1. hexagonal LaFCl2 (P6_3/mmc): PBEsol+D3(BJ) (remark: doubtful: it relaxed to a cell whose proportions differ from the given one's by over 8%) calculated band gap 4.00 eV
2. hexagonal germanium monoselenide (P6_3/mmc): HSE06 calculated band gap 0.00 eV [measured: GeSe (orthorhombic, Pnma): band gap 1.1 eV (indirect)]
3. Sb3Se4 (P63/m): HSE06 calculated band gap 0.00 eV
4. tetragonal Mo2IrCo (P4/mmm): HSE06 calculated band gap 0.00 eV
5. hexagonal Zr2S (P6_3/mmc): HSE12s calculated band gap 0.00 eV
6. BaGdO6I (P312): r2SCAN calculated band gap 2.76 eV
7. monoclinic Pb7STe6 (C2/m): r2SCAN calculated band gap 0.94 eV
8. tetragonal Sc3RhCo2 (I4/mmm), at 1.5 gigapascals: PBEsol+DMFT calculated band gap 0.00 eV
9. monoclinic Ga6As3P2Sb (Cm), uniaxially strained by +3% along [001]: LC-ωPBE calculated band gap 4.91 eV
10. monoclinic MgHg2Se3 (Cc): B3LYP calculated band gap 1.22 eV
11. Ca2MoO5 (C2), -2.25% biaxial strain in the (001) plane, other dimensions held: HSE06 calculated band gap 4.53 eV
12. monoclinic BiCrCl6 (C2), spin-parallel state: r2SCAN+rVV10 calculated band gap 2.11 eV
13. hexagonal silicon dioxide (P6_322), uniaxially strained by -1.6% along [11-20]: HSE06 calculated band gap 7.35 eV [measured: unstrained SiO2 (amorphous, fused silica): band gap 9.0 eV (298 K)]
14. tetragonal Co2AlCu (P4mm): PBEsol calculated band gap 0.00 eV
15. monoclinic Sc3CoRh2Pt6 (C2/m), -2.4% isotropic strain within the (001) plane: PBEsol calculated band gap 0.00 eV
16. Fe4C2AsSe (P-6m2): PBEsol+DMFT calculated band gap 0.00 eV